Computed values

1. cubic La<sub>2</sub>MnPoO<sub>6</sub> in Fm-3m: PBE+U computed band gap 0.00 eV
2. triclinic KP<sub>2</sub>O<sub>5</sub>F in P1: HSE06 hybrid DFT computed band gap 6.99 eV
3. orthorhombic LiMn<sub>2</sub>O<sub>4</sub> in Imma: r2SCAN+U (remark: the magnetic order is undecided) magnetisation 0.50 T, lead of parallel spins over the best other order -7.7 meV per magnetic atom
4. tetragonal CsIr<sub>2</sub>GeSi in I4mm: r2SCAN meta-GGA net moment 0.00 μB/atom
5. SrWO4 in I41/amd: r2SCAN meta-GGA density 5.49 g/cm³, energy above competing phases 49 meV/atom, cohesive energy 6.36 eV/atom; vs experiment: SrWO4 (scheelite, I41/a): density = 6.354 g/cm³
6. tetragonal MnPdCuGe in I-4m2: r2SCAN meta-GGA energy of formation -0.21 eV/atom
7. cubic Sc<sub>4</sub>Co<sub>7</sub>Ge<sub>6</sub> in Im-3m: r2SCAN meta-GGA energy of formation -0.54 eV/atom
8. monoclinic NiVO<sub>3</sub> in Cc: r2SCAN+U computed least direct gap 0.92 eV
9. hexagonal Rb<sub>3</sub>Sb in P6<sub>3</sub>/mmc: HSE06 hybrid DFT net moment 0.00 μB/atom
10. tetragonal CuZn<sub>2</sub>GaTe<sub>4</sub> in I-42m: HSE06 hybrid DFT computed band gap 1.70 eV
11. hexagonal Li<sub>3</sub>P: AFQMC on cohesion (against r2SCAN) correction by AFQMC to the cohesive energy 0.09 eV per atom
12. tetragonal ScNiBeN in P4/nmm: DFT (PBE) bulk modulus 156 GPa